Computed values

We ran r2SCAN+rVV10 on Hg₃Cs₂S₄ (space group Ibam, #72) and found that its electron mass parallel to the c-axis is 0.28 m_e, its me*[100] is 0.32 m_e and its electron effective mass along the b axis is 0.41 m_e.
When FrAmO2 (space group P63/mmc) is calculated with HSE, the calculated minimum vertical gap between the valence and conduction bands is 1.77 eV.
We ran r2SCAN+rVV10 on Bi₂CdAm (space group I4/mmm, #139) and found that its average QTAIM charge of Am is 1.14 e, its average QTAIM charge of Cd is 0.03 e and its average QTAIM charge of Bi is -0.59 e.
When K4CaMn3F12 (space group Im-3m) is calculated with r2SCAN+U, the Bader volume averaged over K sites is 19.8 Å^3, the Bader volume averaged over Ca sites is 10.8 Å^3, the Bader volume averaged over Mn sites is 9.6 Å^3 and the Bader volume averaged over F sites is 15.7 Å^3.
When KAtO₃ (space group R3m, #160) is calculated with r²SCAN, the electric field gradient Vzz at O is 12.9 ×10²¹ V/m², the (Vxx − Vyy)/Vzz at the O site is 0.02, the O quadrupolar coupling constant CQ (absolute value) is 7.99 MHz and the highest O NQR frequency is 2.40 MHz.
When C14H20O2 (space group P-1) is calculated with r2SCAN+rVV10, the C45 is 5.4 GPa, the C46 is 6.8 GPa and the C56 is 4.2 GPa.
We ran r²SCAN on Ba₂HTeO₆ (space group P1, #1) and found that its electron effective mass mn* (density of states) is 14 m_e, its CB effective density of states at 300 K is 1.3e+21 cm⁻³, its gap to the next-higher conduction band in the same spin channel is 2.78 eV, its effective mass of a hole (m*h) is 4.1 m_e, its mh* (DOS) is 6.2 m_e and its effective density of states at the valence band edge at 300 K is 3.9e+20 cm⁻³.
We ran r²SCAN on InPt₇Ge₂ (space group I4/mmm, #139) and found that its C11 is 271 GPa, its C12 is 187 GPa, its C13 is 173 GPa, its C33 is 265 GPa, its C44 is 54.6 GPa and its C66 is 97.5 GPa.
When NaLi2PS4 (space group I-42m) is calculated with r²SCAN, the electric field gradient Vzz at Na is 0.45 ×10²¹ V/m², the (Vxx − Vyy)/Vzz at the Na site is 0.00, the Na quadrupolar coupling constant CQ (absolute value) is 1.13 MHz, the highest Na NQR frequency is 0.567 MHz, the electric field gradient Vzz at Li is 0.124 ×10²¹ V/m² and the (Vxx − Vyy)/Vzz at the Li site is 0.00.
We ran r²SCAN on AmCuOTe (space group P4/nmm, #129) and found that its per-atom electron population of the occupied Cu(3d) states is 9.8, its Cu 3d-band center vs. EF (occupied states) is -2.57 eV, its per-atom electron population of the occupied Am(6d) states is 1.4, its Am 6d-band center vs. EF (occupied states) is -4.33 eV, its per-atom electron population of the occupied Am(5f) states is 6.4 and its Am 5f-band center vs. EF (occupied states) is -0.86 eV.
We ran r²SCAN on ordered Hf₀.₅Ti₀.₅Au₃ (space group Pmm2, #25) and found that its average QTAIM charge of Hf is 1.97 e, its average QTAIM charge of Ti is 1.60 e and its average QTAIM charge of Au is -0.60 e.
We ran r²SCAN on UPtSrO₆ (space group P-31c, #163) and found that its average electron effective mass is 49.00 m_e.
When CmFe₂AsN (space group Cmcm, #63) is calculated with r²SCAN, the per-atom curium 6d orbital population (occupied states) is 1.8, the Cm 6d band centre vs. EF (occupied states) is -3.41 eV, the per-atom curium 5f orbital population (occupied states) is 7.2, the Cm 5f band centre vs. EF (occupied states) is -3.29 eV, the per-atom electron population of the occupied Fe(3d) states is 6.6 and the Fe 3d-band center vs. EF (occupied states) is -3.00 eV.
We ran r²SCAN on CrYb₂H₆ (space group Fm-3m, #225) and found that its average volume per atom is 9.7 Å³ per atom.
We ran HSE on RuCoRbF₆ (space group P-1, #2) and found that its maximum absolute site-projected moment within Co spheres is 2.63 μB and its maximum absolute site-projected moment within Ru spheres is 0.65 μB.
When Ga₂TlRbBr₈ (space group R-3, #148) is calculated with HSE, the calculated minimum vertical gap between the valence and conduction bands is 4.59 eV, the calculated fundamental gap including spin–orbit effects is 4.24 eV and the calculated lowest direct bandgap including spin-orbit interaction is 4.45 eV.
When CaMg4Pd15 (space group P4/mmm) is calculated with r²SCAN, the imaginary part of the interband dielectric function at 0.5 eV is 64, the imaginary part of the interband dielectric function at 0.75 eV is 45, the imaginary part of the interband dielectric function at 1 eV is 31, the imaginary part of the interband dielectric function at 1.25 eV is 22, the imaginary part of the interband dielectric function at 1.5 eV is 18 and the imaginary part of the interband dielectric function at 2 eV is 16.
When ZnAuCuNi (space group F-43m, #216) is calculated with r²SCAN, the per-atom electron population of the occupied Ni(3d) states is 9.0, the Ni 3d-band center vs. EF (occupied states) is -1.31 eV, the per-atom electron population of the occupied Cu(3d) states is 9.8, the Cu 3d-band center vs. EF (occupied states) is -2.93 eV, the per-atom electron population of the occupied Au(5d) states is 9.7 and the Au 5d-band center vs. EF (occupied states) is -5.16 eV.
We ran r²SCAN on Pd₂La₂GeP (space group P-6m2, #187) and found that its per-atom electron population of the occupied La(5d) states is 1.9, its La 5d-band center vs. EF (occupied states) is -2.48 eV, its per-atom electron population of the occupied La(4f) states is 0.2, its La 4f-band center vs. EF (occupied states) is -1.66 eV, its per-atom electron population of the occupied Pd(4d) states is 9.2 and its Pd 4d-band center vs. EF (occupied states) is -3.22 eV.
We ran r²SCAN on LaTaO₄ (lanthanum tantalate) (space group Pbca, #61) and found that its average QTAIM charge of La is 2.23 e, its average QTAIM charge of Ta is 3.02 e and its average QTAIM charge of O is -1.31 e.
When P₂N₇H₁₂Br (space group P-1, #2) is calculated with r2SCAN+rVV10, the formation energy is -0.49 eV atom⁻¹.
When Ca2CrWO6 (space group P-1) is calculated with r2SCAN+U, the bulk elastic modulus is 185 GPa.
We ran r2SCAN+rVV10 on TiU₂K₂Te₆ (space group C2/m, #12) and found that its Drude plasma energy ħΩ_p is 0.69 eV, its root-mean-square Fermi velocity is 1.52 ×10⁵ m/s, its resistivity–mean free path product (ρλ) is 179 ×10⁻¹⁶ Ω m², its minimum unscreened plasma frequency is 0.05 eV, its Drude plasma energy (maximum over directions) is 0.84 eV and its best-axis ρλ is 115 ×10⁻¹⁶ Ω m².
When SnInIrCa (space group C2/m, #12) is calculated with r²SCAN, the In quadrupolar coupling constant CQ (absolute value) is 195 MHz, the highest In NQR frequency is 32.5 MHz, the electric field gradient Vzz at Sn is 15.9 ×10²¹ V/m² and the (Vxx − Vyy)/Vzz at the Sn site is 0.23.